Calculated properties

With r2SCAN, we obtain for CaPb5 (P-3m1) a shear modulus of elasticity of 14 GPa and an E-modulus of 39 GPa.
With r2SCAN, we obtain for Cs2SmReN4 (P2_1/m) a shear modulus of elasticity of 21 GPa and an E-modulus of 55 GPa.